DFT results

[r2SCAN+rVV10] a shorted capacitor of wurtzite Al0.75Sc0.25N (0001) between N-ended ZrN(111) electrodes, 8 cation planes thick, ordered alloy with zigzag chains of the rarer cation, rock-salt ZrN strained to fit the film, single domain, planes counted from the interface that the polarization points away from (remark: not checked against measurements; an electrode reconstructed; an interface reacted): out-of-plane polar displacement of cations relative to anions in cation layer 7 = 0.52 Å, out-of-plane polar displacement of cations relative to anions in cation layer 8 = 0.53 Å
[r2SCAN+rVV10] wurtzite-phase GaN (0001) layer between two grounded Mo-terminated MoN (0001) contacts, 8 cation planes thick, NiAs-type MoN strained to fit the film, single domain, planes counted from the interface that the polarization points away from (remark: not checked against measurements; an interface reacted): out-of-plane polar displacement of cations relative to anions in cation layer 7 = 0.67 Å, out-of-plane polar displacement of cations relative to anions in cation layer 8 = -1.09 Å
[r2SCAN+rVV10] a shorted capacitor of tetragonal (P4mm) BaTiO3 (001) between Rh(001) electrodes, 16 cation planes thick, ending in TiO2 below and BaO above, fcc Rh strained to fit the film, abrupt single-domain model, polarized toward the top interface, planes counted from the interface that the polarization points away from (remark: not checked against measurements): out-of-plane polar displacement of cations relative to anions in cation layer 7 = 0.15 Å, out-of-plane polar displacement of cations relative to anions in cation layer 8 = 0.14 Å, out-of-plane polar displacement of cations relative to anions in cation layer 9 = 0.15 Å, out-of-plane polar displacement of cations relative to anions in cation layer 10 = 0.14 Å, out-of-plane polar displacement of cations relative to anions in cation layer 11 = 0.15 Å, out-of-plane polar displacement of cations relative to anions in cation layer 12 = 0.14 Å
[r2SCAN+rVV10] Pd(111)/w-AlN(0001)/Pd(111) capacitor in short circuit, 8 cation planes thick, fcc Pd strained to fit the film, abrupt single-domain model, planes counted from the interface that the polarization points away from (remark: not checked against measurements): out-of-plane polar displacement of cations relative to anions in cation layer 7 = 0.58 Å, out-of-plane polar displacement of cations relative to anions in cation layer 8 = 0.63 Å